Simulation summary

compound & symmetry & case & functional & calculated band gap [eV] & measured \\
\hline
orthorhombic CsYZnSe3 & Cmcm & on the r2SCAN+rVV10 structure & r²SCANh & 3.15 & band gap = 2.41 eV (orthorhombic, single crystal, (010) face) \\
marcasite-type osmium diantimonide & - & on the r2SCAN structure & r²SCAN0 & 1.60 & band gap = 0.2 eV \\